First-principles data

An O atom (bonded to 3 Ga; 3.30 Å from the defect) at an O vacancy (charge +2; the missing O was bonded to 1 In and 2 Ga; nearest metals Ga at 2.2 Å, Ga at 2.4 Å, Ga at 2.8 Å, Ga at 2.8 Å and In at 2.9 Å) in amorphous ternary oxide containing indium and gallium in a mole ratio of 1 to 5 was studied in DFT (r2SCAN) (remark: such values missed their lab check; a learned potential made the glass), where its ¹⁷O quadrupole coupling C_Q (eQV_zz/h) equals 4.23 MHz and its EFG tensor asymmetry equals 0.41. Zn(i) in sinoite (Si2ON2) was studied in G0W0 from r2SCAN + r2SCAN relaxation energies (remark: a lower state may be missing; the host's gap may be too narrow; not converged with the cell's size; not checked against measurements), where its (+1/0) donor level above the valence band equals 3.99 eV. Within r2SCAN-D4/SMD//B3LYP-D4, the aqueous cleavage of the Si-C bond of SiF3-CH2SiH3 (a cluster model of SiC or SiCO) by water (helped by ethylenediamine) (with 3 extra explicit water molecules and 1 M etchant, via an associative route) (remark: this method missed its lab check) is found to have a G(reactant complex) − G(separated reactants) at 25 °C of 26.5 kJ mol⁻¹, a G(TS1) − G(separated reactants) for Si–O bond formation with H transfer at 25 °C of 31.1 kJ mol⁻¹, a ΔG(INT1, adduct) at 25 °C relative to separated reactants of -30.8 kJ mol⁻¹, a Gibbs free energy of TS2 (Si–O bond formation with H transfer) relative to the separated reactants at 25 °C of 7.7 kJ mol⁻¹, a Gibbs energy ΔG of the 2nd intermediate (addition complex) relative to the infinitely separated reactants at 25 °C of -2.4 kJ mol⁻¹ and a relative free energy of the third TS with respect to the separated reactants, Si-C scission and H transfer at 25 °C of 94.0 kJ mol⁻¹. A free-standing (0001) slab, 3.02 nm thick, of hexagonal MoP (P-6m2, hexagonal) (conduction along [1-100] at 300 K, ordered array of 5.5 hydrogen adatoms per nm² on the upper face of 19 atomic layers ending in molybdenum on both sides) was studied in PBEsol on rescaled r2SCAN geometries (remark: not checked against measurements), where its ballistic conductance per unit width at E − EF = -0.2 eV equals 22.7 G₀/nm, its ballistic conductance per unit width at E − EF = -0.1 eV equals 22.9 G₀/nm, its ballistic conductance per unit width at E − EF = +0.1 eV equals 22.1 G₀/nm and its ballistic conductance per unit width at E − EF = +0.2 eV equals 21.0 G₀/nm. Y diffusion along the Σ11 [1-10] symmetric tilt boundary with a (113) boundary plane in fcc Ir was studied in DFT (PBEsol) (remark: the same calculation in r2SCAN missed its lab check), where its energy penalty for substitutional occupancy by Y relative to its most stable state there equals 0.28 eV and its substitutional yttrium–iridium vacancy pair energy relative to the most stable yttrium state there equals 0.00 eV. Within DFT (PBEsol), the band of the symmetric Mo-O stretch of O bonded to Mo and two Zr (mixed with the skeletal bend at Zr bonded to seven O; skeletal bend at Zr bonded to six O; one mode per cell) at the reacting site after the step O-H* + MoO2Cl2 → O-MoO2Cl* + HCl on OH-terminated monoclinic ZrO2(001) (7.5 bridging OH nm⁻²) (computational cell 1.1 nm² in area) (remark: not checked against measurements; the product may have lower forms; less sure, as it couples to atoms that were held; rough, from few k-points) is found to have a total in-plane IR intensity per cell (both components added) of 430 km/mol. An O atom (bonded to 1 Ga and 3 Zn; 3.33 Å from the defect) at an O vacancy with one H 2.5 Å away (charge -1; as H on metal; the missing O was bonded to 2 Ga and 1 Zn; the metals nearest to the vacant site are Ga at 1.4 Å, Zn at 1.6 Å, Ga at 2.9 Å, Ga at 3.4 Å and Zn at 3.4 Å) in amorphous InGaZnO_x (In/Ga/Zn molar ratio 2/3/1) was studied in DFT (r2SCAN) (remark: not checked against measurements; a learned potential made the glass; metals trap two of the electrons, and in HSE06 such forms are almost never as stable as charge +1; without the cell's charged background, about 0.2 eV higher per unit of positive charge; with the core hole its sign may differ), where its initial-state contribution to the O 1s binding energy shift from the average over O atoms in the defect-free film equals 0.24 eV and its O 1s BE shift (initial state only, same atom, defective minus pristine) equals -0.37 eV. An O atom (in CoHO2; bonded to O and Co; accepting an H bond from O) of the adsorbed product of the step O-Co(C5H5)* + H2O2 → O-Co(OOH)* + CpH (earlier: CoCp2 binds at O-H and loses Cp as CpH) on OH-terminated α-cristobalite SiO2(101) bearing 4.9 single Si–OH groups per square nanometer (adsorbate coverage of 0.61 per nm²) was studied in r2SCAN+rVV10 (remark: the product may have lower forms), where its oxygen–oxygen bond length equals 1.47 angstrom, its length of the O–Co bond equals 1.81 angstrom, its H···A distance as acceptor A in O–H···A equals 1.69 angstrom and its Δz above the uppermost heavy atom of the adsorbate-free surface equals 1.3 angstrom. CH3CH(CH3)OH* → CH3CH(CH3)O* + H* on Mo(110) already carrying 5.3 × 10¹⁴ Br adatoms/cm² (slab area 1.12 × 10⁻¹⁴ cm² per cell) was studied in rev-vdW-DF2 (remark: this method missed its lab check on clean surfaces' barriers; any barrier to entering the layer is left out), where its apparent activation barrier, referenced to the gas-phase reactant equals -0.32 eV. Within LAK ΔSCF on r2SCAN geometries, an O atom (neighbours Ga at 1.85 Å (which has 4 O), Ga at 1.88 Å (4 O), Ga at 1.97 Å (5 O); 2.89 Å from the defect) at interstitial H (charge -1; as H on metal; nearest metals Ga at 1.7 Å, In at 1.9 Å, Ga at 3.0 Å, Ga at 3.3 Å and In at 3.3 Å) in amorphous ternary oxide containing indium and gallium in a mole ratio of 1 to 2 (remark: not checked against measurements; a learned potential made the glass; usually not the lowest form at this charge; without the cell's charged background, about 0.2 eV higher per unit of positive charge) is found to have a core-electron binding energy shift ΔCEBE of O 1s from the O mean in the defect-free film of 0.45 eV. The band of the bend of OH bonded to Ga (the lower in wavenumber of 2 such; one mode per cell) at the reacting site before the step O-H* + AlMe3 → O-AlMe2* + CH4 on amorphous InGaZnO4 with 6.9 OH per nm² (1.2 nm² cell) was studied in r2SCAN+rVV10 (remark: such values missed their lab check in r2SCAN+rVV10; one small patch, and a learned potential made the glass), where its harmonic normal-mode frequency equals 827 cm-1. Li(Zn)-V(Se) in ZnSe (charge -1, atom: Zn with 3 Se at 2.52 to 2.60 Å and 2 Zn at 2.97 to 2.98 Å, 1.9 Å from the defect) was studied in HSE06 ΔSCF on r2SCAN geometries (remark: such values missed their lab check, which had only other elements), where its Zn 2p core-electron binding energy shift (ΔCEBE) relative to the pristine lattice equals -0.20 eV. Within LAK on r2SCAN geometries, an H atom (neighbours Zn at 1.64 Å (which has 3 O), Ga at 2.02 Å (4 O); nearest O at 2.39 and 2.65 Å) at an O vacancy with one H 3.1 Å away (charge -1; as H on metal; the missing O was bonded to 1 In, 1 Ga and 2 Zn; the metals nearest to the vacant site are In at 1.7 Å, In at 2.1 Å, Zn at 2.2 Å, Ga at 2.7 Å and Zn at 3.2 Å) in amorphous InGaZnO_x (In/Ga/Zn molar ratio 1/1/2) (remark: such values missed their lab check, which had only other elements; a learned potential made the glass; metals trap two of the electrons, and in HSE06 such forms are almost never as stable as charge +1; includes a lasting rearrangement of the glass) is found to have a nuclear quadrupole coupling constant C_Q of ²H of 0.059 MHz and an EFG tensor asymmetry of 0.23. Within r2SCAN on HSE06 geometries, W(Hf)-V(O) in monoclinic HfO2 (P21/c, monoclinic) (charge 0, spin 1, on the O site with 4 Hf at a mean 2.20 Å, about C1 symmetry, nucleus: Hf with 6 O at 2.01 to 2.27 Å, 3.32 Å from the atom with the most spin) (remark: hardly checked against measurements for such a metal; the isotropic part lacks core polarization) is found to have a ¹⁷⁷Hf Fermi contact hyperfine interaction of -9.82 MHz and an axial part (A∥ − A_iso)/2 of the ¹⁷⁷Hf hyperfine tensor of -0.79 MHz. Within r2SCAN+rVV10, the etch step (*Ge)GeF3 + F(g) → *Ge• + GeF4(g) (F• breaking the last Ge-Ge back bond; once the site has reacted with 2 F2) on Ge(111) with one F bonded to every outermost Ge atom (periodic surface cell, 1.25 nm² in area) (remark: an adsorbed atom starts beneath the surface) is found to have a change in zero-point energy from the separated reactants to the separated products of 0.04 eV. Within r2SCAN molecular dynamics, the recoil ejection of F from the surface of initially clean Al(110) with 8.9 F atoms added per nm² (T = 0 K, cell area A = 0.90 nm², outward recoil ⊥ surface, outermost F bound to 1 surface Al) (remark: this method missed its lab check on differences between elements' cohesive energies; from the kinematics of one elastic head-on hit from behind, so not a sputtering threshold) is found to have an E_min for He ions to deliver the threshold recoil of 14.5 eV, an E_min for Ne ions to deliver the threshold recoil of 8.37 eV, an E_min for Ar ions to deliver the threshold recoil of 9.57 eV, an E_min for Kr ions to deliver the threshold recoil of 13.9 eV, an E_min for Xe ions to deliver the threshold recoil of 18.9 eV and a minimum incident electron energy to transfer the threshold recoil energy of 67.9 keV. Within DFT (r2SCAN), the Al-Cl pair (Al on Ru's site and Cl off-centre on a vacant Ru site) in Ru (P63/mmc) (96-site supercell, 3.15 Å apart, on lattice sites 2.65 Å apart, sharing no host neighbours, Cl beside 4 Ru) is found to have a change in relaxation volume upon pair formation of -0.4 Å^3, a greatest distance moved by a host atom of 0.08 angstrom, a QTAIM atomic charge q(Al) of 1.90 e, a d_min(Al-Ru) of 2.67 angstrom, a displacement of Al from the ideal lattice site of 0.01 angstrom and a QTAIM atomic charge q(Cl) of -0.50 e. An O atom (bonded to 1 In and 2 Ga; 1.79 Å from the defect) at an O vacancy holding one H (charge +1; as H on metal; the missing O was bonded to 1 In and 2 Ga; nearest metals Ga at 1.6 Å, In at 2.1 Å, Ga at 2.1 Å, In at 3.5 Å and Ga at 3.7 Å) in amorphous ternary oxide containing indium and gallium in a mole ratio of 1 to 1 was studied in DFT (r2SCAN) (remark: such values missed their lab check; a learned potential made the glass), where its ¹⁷O quadrupole coupling C_Q (eQV_zz/h) equals 5.75 MHz and its EFG tensor asymmetry equals 0.20. the gas-phase conversion of WBr3I2 to WBr2I3 via protonolysis by HI with release of HBr was studied in PW6B95-D3(BJ)//ωB97X-D3(BJ) (remark: the same calculation in ωB97M-V missed its lab check on transition metals' reaction enthalpies; strong spin-orbit coupling is left out), where its enthalpy change of the reaction at 298 K equals 3.8 kJ mol⁻¹. Within hybrid DFT (HSE06), polar orthorhombic (Pca21) HfO2 with C on 3.12% of the anion sites and compensating vacancies on 3.12% of the O sites (stress-free, Hf32C2O60 cell) (remark: not checked against measurements) is found to have a calculated E_gap (counting any defect levels) of 1.79 eV. Within DFT (r2SCAN), a Ga atom (bonded to 4 O; 3.51 Å from the defect) at an O vacancy (charge +2; the missing O was bonded to 2 In, 1 Ga and 1 Zn; nearest metals Ga at 1.6 Å, Zn at 1.9 Å, In at 2.5 Å, In at 2.7 Å and In at 3.3 Å) in amorphous InGaZnO_x (In/Ga/Zn molar ratio 2/1/2) (remark: not checked against measurements; a learned potential made the glass; includes a lasting rearrangement of the glass; without the cell's charged background, about 0.2 eV higher per unit of positive charge; with the core hole its sign may differ) is found to have an initial-state contribution to the Ga 1s binding energy shift from the average over Ga atoms in the defect-free film of 0.16 eV and a Ga 1s BE shift (initial state only, same atom, defective minus pristine) of 0.05 eV. The reaction Ga* + F* + H2O(g) → Ga(OH)* + HF(g) at a top Ga atom (originally bonded to 5 F) on (01-12) GaF3 at the fivefold site (periodic surface cell, 2.01 nm² in area) was studied in HSE06-D3(BJ)//r2SCAN+rVV10 (remark: not checked against measurements), where its ΔE_uptake of the ligand equals -0.33 eV. Within DFT (LDA), a CuInP2S6-type monolayer of AgBiP2S6 (fixed-lattice uniform reversal) (remark: not checked against measurements) is found to have a polarization switching barrier of 27.77 meV per 10-atom cell. The reaction Nb-O + HBr → Nb-Br + H-O of one molecule with one Nb-O bond in a-Nb2O5 (attack on Nb bonded to 7 O, cleaving one typical 1.94 Å bond to O that bridges 2 Nb at 166°) was studied in PBE0-D3(BJ) on r2SCAN+rVV10 geometries (remark: the same calculation in r2SCAN+rVV10 missed its lab check on reaction energies; a learned potential made the glass; other bonds change too; the search is unsure in glasses with a metal; the attacked bond doesn't fully break), where its energy change on reaction, starting from the free gas and the gas-free glass (negative when favoured) equals 0.11 eV.